- AlHMe2 adsorbed on bare W(110), coverage 0.88 per nm², intact: vdW-DF2 (remark: at best metastable, as a reacted form is lower in r2SCAN+rVV10) shortest bond from adsorbate H to surface W 1.85 angstrom